DFT results

Q: What does r²SCAN+rVV10 with HSE06 band edges give for the Pt(111)/monolayer MoTe2 junction (remark: this method failed a lab check: a barrier's change between two contacts, against spectra)?
A: The electron barrier is 0.862 eV and the hole barrier is 0.514 eV.

Q: What does r²SCAN give for the amorphous ZrO2/crystalline Rh3Hf interface, interfacial oxygen 2 nm⁻² (remark: a learned potential made the glass; this method failed its lab check)?
A: The effective work function is 4.334 eV.

Q: What does r²SCAN give for In2AsP(110) covered by ZrCu5?
A: The interface energy is 0.44 J/m².

Q: What does r²SCAN+rVV10 with HSE06 band edges give for a TiC(100)/MgO(100) stack (remark: this method failed a lab check: a barrier's change between two metals on one substrate)?
A: The electron barrier is 3.27 eV and the hole barrier is 3.43 eV.

Q: What does a dielectric-dependent hybrid with spin–orbit coupling give for the junction between SrHf0.5Sn0.5O3 and PbZrO3 (substrate: SrHf0.5Sn0.5O3(001))?
A: The hole barrier from the first layer into the second is -1.498 eV, the computed first layer's gap is 6.754 eV and the computed second layer's gap is 3.454 eV.

Task: estimate the r²SCAN+rVV10 result for P63/mmc RhTe(10-10) on Fm-3m PbSe(100).
Answer: shortest distance across 3.23 Å and interface dipole 0.21 eV

Task: estimate the r²SCAN+rVV10 result for the SrGa4O7(110)/Ba2NF(10-14) interface.
Answer: work of separation 1.75 J/m², shortest distance across 1.86 Å and interface dipole 1.32 eV

Task: estimate the r²SCAN result for Si(111) covered by Zr2Si, with Cl segregated at the interface.
Answer: interface energy 0.58 J/m²

Task: estimate the r²SCAN with HSE06 band edges result for Y2Au on 3C-SiC(001) (remark: this method failed its lab check).
Answer: electron barrier 0.34 eV and hole barrier 1.88 eV

Task: estimate the r²SCAN+rVV10 with HSE06 band edges result for BaO2(001) covered by Bi2GeTe4(0001).
Answer: valence offset (film less substrate) 0.59 eV

Q: What does r²SCAN give for TaV2 on SiGe(110)?
A: The interface energy is 0.35 J/m².

Q: What does r²SCAN+rVV10 with HSE06 band edges give for a TaB2(10-12)/MgSe2(100) stack (remark: this method failed a lab check: a barrier's change between two metals on one substrate)?
A: The electron barrier is 1.11 eV and the hole barrier is 1.56 eV.

Q: What does r²SCAN+rVV10 give for the BaAg5(10-10)/WSi2(101) interface?
A: The work of separation is 1.94 J/m², the shortest distance across is 2.54 Å and the contact potential is -2.37 eV.

Task: estimate the dielectric-dependent PBE0 result for amorphous Al2Ba2O5 in contact with monolayer MoS2 (remark: a learned potential made the glass; this method failed its lab check).
Answer: computed insulator gap 5.553 eV

Task: estimate the r²SCAN+rVV10 with HSE06 band edges result for the Hf(0001)/Li2O(110) interface.
Answer: electron barrier 2.28 eV

Task: estimate the r²SCAN+rVV10 with HSE06 band edges result for SiO2(101) (I-42d) covered by Zn2SiO4(21-31).
Answer: valence offset (film less substrate) 1.30 eV and conduction offset (film less substrate) -1.67 eV

Task: estimate the r²SCAN result for diamond(111) covered by ScH2.
Answer: interface energy 2.50 J/m²

Task: estimate the r²SCAN+rVV10 result for P63/mmc Pt2Si3(10-10) on I4mm Pb2ZrTiO6(110) [perovskite (100)] (remark: this method failed a lab check: work of separation).
Answer: work of separation 1.27 J/m²

Q: What does r²SCAN+rVV10 give for Fm-3m Yb(100) on Fm-3m CaO(100)?
A: The shortest distance across is 2.45 Å and the interface dipole is 2.35 eV.

Q: What does r²SCAN with HSE06 band edges give for Ge(100) covered by NbPtSi (remark: this method failed its lab check)?
A: The electron barrier is 0.57 eV and the hole barrier is 0.09 eV.

Task: estimate the r²SCAN+rVV10 result for the ZrRh3(111)/BeO(0001)A interface.
Answer: shortest distance across 2.28 Å and interface dipole 1.34 eV

Task: estimate the r²SCAN+rVV10 with HSE06 band edges result for a RuO2(110)/YPO4(110) stack (remark: this method failed a lab check: a barrier's change between two metals on one substrate).
Answer: electron barrier 5.11 eV and hole barrier 2.76 eV

Q: What does r²SCAN+rVV10 give for the Sc3InN(110)/CuAl2(211) interface?
A: The work of separation is 2.22 J/m², the shortest distance across is 2.67 Å and the contact potential is -1.33 eV.

Q: What does r²SCAN+rVV10 give for the In(101)/CaF2(110) interface?
A: The spacing is 2.85 Å.

Task: estimate the r²SCAN+rVV10 result for the SiO2(001) (I-42d) (distorted by relaxation)/α-W(100) interface (remark: carriers leaked into the film; an idealized interface; this method failed its lab check).
Answer: inverse interface capacitance with relaxed ions -1.8 m²/F and added equivalent oxide thickness with relaxed ions -0.6 Å

Task: estimate the r²SCAN+rVV10 with HSE06 band edges result for Cs2HgO2(001) covered by B6P(10-11).
Answer: valence offset (film less substrate) -1.43 eV and conduction offset (film less substrate) -1.64 eV

Q: What does r²SCAN give for ZnSe(110) covered by VRh3?
A: The interface energy is 0.97 J/m².

Task: estimate the r²SCAN result for the amorphous HfO2/crystalline MoRh interface, interfacial oxygen 2 nm⁻² (remark: a learned potential made the glass).
Answer: work function of the parted electrode 5.134 eV and unrelaxed work of separation 2.629 J/m²

Task: estimate the r²SCAN result for Ge in place of Si at the interface of CoSi2(111) on Si(111), type A (0.65×10¹⁴ per cm²) (remark: the contact is strongly strained; an idealized interface; this method failed its lab check).
Answer: segregation energy (from the interior of Si) -0.01 eV and segregation energy (from the interior of CoSi2) -0.65 eV

Q: What does r²SCAN+rVV10 give for the PtAl(100)/MgTiO3(10-14) interface?
A: The shortest distance across is 1.81 Å and the interface dipole is 0.68 eV.

Task: estimate the r²SCAN+rVV10 result for the MgF2(110)/CoSi2(110) interface (remark: this method missed its lab check).
Answer: electronic permittivity of the film along the normal 1.96

Task: estimate the r²SCAN+rVV10 with HSE06 band edges result for a TaSi2(0001)/TmN(100) stack (remark: this method failed a lab check: a barrier's change between two metals on one substrate; 4f levels left out).
Answer: electron barrier -0.24 eV and hole barrier 1.17 eV